Ca₂AgSi₃ [Fmmm, #69], r2SCAN-relaxed structure, a < b < c; r²SCAN + spin-orbit coupling; areal ballistic conductance for transport normal to the (001) plane: 0.104 ×10¹⁵ S/m²; areal ballistic conductance for transport normal to the (100) plane: 0.146 ×10¹⁵ S/m²; areal ballistic conductance for transport normal to the (010) plane: 0.0868 ×10¹⁵ S/m²; areal ballistic conductance for transport normal to the (110) plane: 0.117 ×10¹⁵ S/m²; areal ballistic conductance for transport normal to the (101) plane: 0.133 ×10¹⁵ S/m²; areal ballistic conductance for transport normal to the (011) plane: 0.0945 ×10¹⁵ S/m²
clean RuAl(110) surface, surface Al atom (bonded to 6 Ru and 4 Al, and to Cl and W of the adsorbate; level with the adsorbate-free surface's top heavy atom) beside reacted WOCl4 (split into Cl3OW (on Al and Ru) and Cl (on Al and Ru)), 1.00 nm⁻² coverage; RPBE ΔSCF on r²SCAN+rVV10 geometries (remark: its lab check passed, but had no case like this; its calibration, in a metal, may not carry over; other products may be lower); Al 2p3/2 XPS peak position on a Fermi-referenced binding-energy scale calibrated with one measured line: 72.45 eV
wurtzite GaN [P63mc], interstitial F next to interstitial H, charge +1, spin 1/2, about C1 symmetry, nucleus: Ga with 4 N at 1.90 to 1.94 Å, 1.9 Å from the atom with the most spin; PBEsol on HSE06 geometries (remark: a lower, rearranged state exists; the isotropic part lacks core polarization); ⁶⁹Ga isotropic hyperfine coupling: -69.0 MHz; ⁶⁹Ga anisotropic hyperfine parameter b (A∥ = a + 2b): 3.65 MHz
monoclinic hafnium oxide [P2₁/c, #14], Au interstitial defect (Auᵢ), spin magnetic moments of 0 and 1 μB in charge states +3 and +2, respectively; r2SCAN (remark: one charge is never the lowest (negative U); such barriers missed their lab check, and real ones can be far lower); nonradiative electron capture barrier in the Marcus approximation, charge state +3 before capture: 0.75 eV
homonuclear pair of neutral molybdenum atoms in isolation, best candidate found for the electronic ground state; scalar-relativistic r²SCAN; splitting between the two lowest-energy electron configurations found (R = 0.8 Å): 0.42 eV; splitting between the two lowest-energy electron configurations found (R = 0.9 Å): 0.83 eV; splitting between the two lowest-energy electron configurations found (R = 1 Å): 0.81 eV; splitting between the two lowest-energy electron configurations found (R = 1.1 Å): 0.69 eV; splitting between the two lowest-energy electron configurations found (R = 1.2 Å): 0.60 eV; splitting between the two lowest-energy electron configurations found (R = 1.3 Å): 0.57 eV
SiOCH, modeled as methylated amorphous SiO₂ with 2.8 Si-CH₃ and 1.4 OH per nm², reaction O-H* + HfCp(NMe2)3 → O-Hf(NMe2)3* + CpH (HfCp(NMe2)3 = (cyclopentadienyl)tris(dimethylamido)hafnium), cell footprint 1.45 nm²; r²SCAN+rVV10 (remark: not checked against measurements; one patch of a glass that a learned potential made; the slab may have a lower form); reaction energy between isolated reactants and isolated products: -0.69 eV
scission of surface-bound CCHCHCO into surface-bound CHCHC and CO on Ir(211); optB88-vdW//rev-vdW-DF2 (remark: not checked against measurements); ΔE_rxn (species adsorbed separately): -1.18 eV
amorphous In-Ga-Zn oxide (In:Ga:Zn = 3:1:1), In atom (neighbours O at 2.05, 2.11, 2.14, 2.15 and 2.38 Å; nearest metal In at 3.25 Å; 5.52 Å from the defect) at an O vacancy (charge +1; the missing O was bonded to 4 In; nearest metals In at 2.2 Å, In at 2.2 Å, In at 2.3 Å, In at 2.3 Å and Ga at 3.8 Å); HSE06 on r²SCAN geometries (remark: a learned potential made the glass; it may ionize in a larger cell; this form is never the stable one in HSE06); l = 0 component of the spin population in the atom's PAW augmentation sphere: 0.003 electrons; p component of the local spin magnetization in the PAW sphere: 0.002 electrons; d spin density integrated over the atom's PAW sphere: 0.000 electrons
ionizing electron collision that splits a free SrS molecule to give S + Sr⁺ + 2e; r²SCAN-D4//ωB97X-D3(BJ) (remark: not checked against measurements); thermodynamic threshold (T = 0 K): 9.44 eV
gas-phase reaction Pt(CH2CHCH2)2 → Pt + CH2CHCH2CH2CHCH2; PBE0-D3(BJ); magnitude of the imaginary frequency at the transition state: 347 cm^-1; TS Pt···C distance (bond cleavage): 2.506 Å; C–C distance of the newly forming bond in the transition structure: 2.345 Å
the reactant complex of the gas-phase abstraction Co(acac)2 + H → Co(CH3C(O)CHC(CH2)O)(acac) + H2, quintet; acac: acetylacetonate; PW6B95-D3(BJ)//ωB97X-D3(BJ) (remark: not checked against measurements); enthalpy relative to the separated reactants at 298 K: 0.2 kJ/mol
the gas-phase ion-pair formation e⁻ + C2F5CN → C2F5⁺ + CN⁻ + e⁻, parent molecule: pentafluoropropionitrile; B2GP-PLYP-D3(BJ)//ωB97X-D3(BJ) (remark: not checked against measurements); thermodynamic threshold (T = 0 K): 10.12 eV